Computed values

compound  space group  case  method  remark  result
Cr2I2ClBr3  -  2D sheet, +1% biaxial strain in its plane  HSE06  doubtful  IP 7.26 eV
intermetallic Ca3In  Fm-3m, no. 225  -0.75% biaxial strain in the (111) plane  CHGNet 0.3.0 (machine-learned potential)  without LO-TO splitting  maximum zone-center phonon frequency (no LO-TO splitting) 160 cm⁻¹
ZrSc2N2S2  P-6m2, no. 187  on the lattice of In2ZrN2S2  LDA  -  calculated energy gap 0.46 eV
HfTiTa2Si8  Pm  -1.2% biaxial strain in the (001) plane  PBE  -  average volume per atom 15.0 A^3/atom
NbWS3Se  P3m1  -  PBE+D3(BJ)  -  crystallographic density Dx 6.732 g/cm^3; avg. NN distance rNN 2.457 angstrom; cell parameter a 3.258 angstrom; lattice parameter c 12.13 angstrom; average distance from the Nb site to its 6 nearest neighbors 2.456 angstrom
Pb3ZrTi2O9 (lead zirconium titanium oxide)  Cmmm, no. 65  -  rev-vdW-DF2+U  -  calculated Eg^dir 2.607 eV
Y2ScAlO6 (yttrium scandium aluminum oxide)  P-6m2, no. 187  -  LDA  -  electron band mass 0.85 m0
HfZrNbN3 (hafnium zirconium niobium nitride)  Imm2, no. 44  +2% uniaxial strain along [100], other dimensions held  PET-MAD-S 1.6 (machine-learned potential)  -  energy relative to the unstrained structure 5.215 meV atom⁻¹; stress along the uniaxial loading direction (positive for tension) 7.128 GPa
titanium orthosilicate  P21/c, no. 14  -  PET-MAD-S 1.6+D3(BJ) (machine-learned potential)  -  average volume per atom 8.9 A^3/atom
dirubidium hexafluoromanganate  Fm-3m, no. 225  -1.6% biaxial strain in the (111) plane  r²SCAN  -  calculated energy gap 3.54 eV
Ta2AsP  Imm2  -  PBE  -  largest P–ligand distance in the first coordination shell 2.567 angstrom
Ge2SbGaTe5  P3m1  +0.5% biaxial strain in the (0001) plane  WC  -  density of states within about 0.2 eV of the Fermi energy 0.283 states/eV per atom
EuSrO2  P2/m  -  LDA  -  net magnetic moment μ 1.73 μB/atom
Al4SnO8 (aluminum tin oxide)  C2/m, no. 12  +0.75% biaxial strain in the (001) plane  SevenNet-0 (machine-learned potential)  -  energy relative to the unstrained structure 1.228 meV atom⁻¹; mean in-plane stress (negative in compression) 2.395 GPa
germanium  -  2D sheet  PBEsol  doubtful  work function Φ 4.78 eV
Zn4CdSeTe4  R-3m, no. 166  -  r²SCAN  doubtful  density of states within about 0.2 eV of the Fermi energy 0.330 states/eV per atom